DFT results

With PBE, we obtain for substitutional oxygen on the nitrogen site (O_N) (next to 3 Ge) in ordered Ge1.5Si1.5N4 (P-6, no. 174) (on 1 of 16 sublattice sites) a substitution energy of -0.29 eV.
Calculations on F substituting for O in a sheet of CdH2O2 (1 in 14) with SevenNet-0 (machine-learned potential) yield a substitution energy of -0.22 eV.
With PBEsol, we obtain for substitutional tungsten on the vanadium site (W_V) in Fe1 N2 V1 (P-4m2, no. 115) (on 1 of 8 sublattice sites) a substitution energy of 1.70 eV.
Calculations on substitutional oxygen on the nitrogen site (O_N) (site 5 of 6) in Al1 B1 N2 (Cm, no. 8) (on 1 of 18 sublattice sites) with rev-vdW-DF2 yield a substitution energy of -2.17 eV.
With PET-OMat-S+D3(BJ) (machine-learned potential), we obtain for Ge substituting for Sc in ScGa2AlN4 (P-42m) (1 in 4) a substitution energy of 2.25 eV.
With PBE, we obtain for substitutional silicon on the carbon site (Si_C) in Zr2CSn MAX phase (on 1 of 8 sublattice sites) a substitution energy of 2.12 eV.
Calculations on substitutional zinc on the manganese site (Zn_Mn) in manganese telluride (MnTe) (P-3m1, no. 164) ((0001)-oriented, in-plane biaxial strain of -3%, 1 of 18 sites doped) with PBE yield a substitution energy of 0.27 eV.
With PBE+D3(BJ), we obtain for Ge substituting for Sb in Ga2AsSb (P3m1) (1 in 9) (remark: doubtful: it includes the strain energy of another functional's geometry) a substitution energy of 0.34 eV.
Calculations on substitutional gallium on the tin site (Ga_Sn) in LiNbO3-type manganese metastannate (on 1 of 8 sublattice sites) with r2SCAN (remark: doubtful: it includes the strain energy of another functional's geometry) yield a substitution energy of -0.15 eV.
With MACE-MPA-0 (machine-learned potential), we obtain for substitutional silicon on the nitrogen site (Si_N) (site 1 of 2) in N4 O1 S1 Ti4 (Cm, no. 8) (on 1 of 12 sublattice sites) a substitution energy of 0.84 eV.
With LDA, we obtain for substitutional titanium on the antimony site (Ti_Sb) (site 2 of 2) in Bi2 Ge1 Sb2 Te7 (P3m1, no. 156) (on 1 of 6 sublattice sites) (remark: doubtful: it includes the strain energy of another functional's geometry) a substitution energy of -0.71 eV.
Calculations on substitutional zirconium on the niobium site (Zr_Nb) in fergusonite yttrium niobate (on 1 of 4 sublattice sites) with PBEsol yield a substitution energy of 0.88 eV.
With PBE, we obtain for substitutional fluorine on the oxygen site (F_O) (next to 1 Nb and 1 Ti) in Nb1 O6 Pb2 Ti1 (P4/mmm, no. 123) (on 1 of 18 sublattice sites) (remark: doubtful: it includes the strain energy of another functional's geometry) a substitution energy of 0.17 eV.
With PET-OMat-S (machine-learned potential), we obtain for substitutional silicon on the aluminum site (Si_Al) in aluminum phosphate (AlPO4) (I-4, no. 82) (on 1 of 5 sublattice sites) a substitution energy of 2.89 eV.
With SevenNet-l3i5 (machine-learned potential), we obtain for Nb substituting for Hf in HfTiSi4 (P-1) (1 in 6) a substitution energy of 0.13 eV.
With SevenNet-l3i5 (machine-learned potential), we obtain for substitutional sulfur on the selenium site (S_Se) in C1 Se1 Ti1 Zr1 (R3m, no. 160) (on 1 of 7 sublattice sites) a substitution energy of -0.64 eV.
With PET-MAD-S 1.6 (machine-learned potential), we obtain for substitutional germanium on the arsenic site (Ge_As) (site 4 of 5) in As5 In6 Sb1 (Pm, no. 6) (on 1 of 10 sublattice sites) a substitution energy of 1.27 eV.
Calculations on substitutional silver on the copper site (Ag_Cu) in CsCl-type PdCu (on 1 of 16 sublattice sites) with PET-OMat-S (machine-learned potential) yield a substitution energy of 0.45 eV.
Calculations on substitutional zirconium on the titanium site (Zr_Ti) in Si4 Ta1 Ti1 (C2, no. 5) (on 1 of 5 sublattice sites) with PET-MAD-S 1.6 (machine-learned potential) yield a substitution energy of -0.03 eV.
With PBEsol+D3(BJ), we obtain for substitutional germanium on the silicon site (Ge_Si) (site 2 of 2) in α-silicon nitride (P31c, no. 159) (on 1 of 12 sublattice sites) (remark: doubtful: it includes the strain energy of another functional's geometry) a substitution energy of 2.55 eV.
Calculations on substitutional lithium on the mercury site (Li_Hg) in ordered Cd0.5Hg0.5Te (R3m, no. 160) (on 1 of 7 sublattice sites) with r2SCAN (remark: doubtful) yield a substitution energy of -1.01 eV.
With PBEsol, we obtain for substitutional platinum on the iridium site (Pt_Ir) in Ir1 Li1 (P-6m2, no. 187) (on 1 of 18 sublattice sites) a substitution energy of -0.67 eV.
Calculations on substitutional bismuth on the silicon site (Bi_Si) (site 5 of 5) in C3 Ge2 Si5 (Cm, no. 8) (on 1 of 15 sublattice sites) with r2SCAN+D3(BJ) (remark: doubtful: it includes the strain energy of another functional's geometry) yield a substitution energy of 2.22 eV.
Calculations on Cu substituting for Mg (4-fold site) in Mg2Hf3O8 (P63mc) (1 in 4) with r2SCAN yield a substitution energy of 5.38 eV.
Calculations on substitutional tantalum on the tin site (Ta_Sn) in vacancy-ordered double perovskite cesium tin(IV) iodide (on 1 of 4 sublattice sites) with PET-OMat-S (machine-learned potential) yield a substitution energy of -0.92 eV.
With PET-OMat-S (machine-learned potential), we obtain for substitutional molybdenum on the rhenium site (Mo_Re) in rhenium nitride tetrachloride (ReNCl4) (I4, no. 79) (on 1 of 4 sublattice sites) (remark: doubtful: it includes the strain energy of another functional's geometry) a substitution energy of -0.20 eV.
Calculations on Au substituting for Co in TaMoCo4 (F-43m) (1 in 16) with PBEsol yield a substitution energy of 1.18 eV.
Calculations on substitutional fluorine on the nitrogen site (F_N) (site 2 of 4) in N5 Ti8 (P-4m2, no. 115) (on 1 of 10 sublattice sites) with PBEsol yield a substitution energy of 0.81 eV.
Calculations on substitutional sodium on the potassium site (Na_K) in F6 K2 Mg1 Zn1 (I4/mmm, no. 139) (on 1 of 6 sublattice sites) with PBE+D4 yield a substitution energy of 0.54 eV.
Calculations on substitutional germanium on the arsenic site (Ge_As) in rubidium arsenide (Rb3As) (P6_3/mmc, no. 194) (on 1 of 6 sublattice sites) with PBEsol (remark: doubtful: it includes the strain energy of another functional's geometry) yield a substitution energy of 1.81 eV.
With PBEsol+D3, we obtain for substitutional arsenic on the sulfur site (As_S) (site 2 of 3) in wurtz-stannite Li2CdSnS4 (on 1 of 16 sublattice sites) (remark: doubtful: it includes the strain energy of another functional's geometry) a substitution energy of 2.53 eV.
With PET-OMAD-S (machine-learned potential), we obtain for substitutional ruthenium (Ru_Ir) in fcc iridium (Fm-3m, no. 225) (on 1 of 27 sublattice sites) a substitution energy of -0.11 eV.